Calculated properties

According to r2SCAN meta-GGA, Ni3Cu4Zn2 in C2/m, #12 has a Ni 3d partial density of states at the Fermi level per eV per Ni atom of 0.85, a Cu 3d partial density of states at the Fermi level per eV per Cu atom of 0.12 and a Zn 3d partial density of states at the Fermi level per eV per Zn atom of 0.012.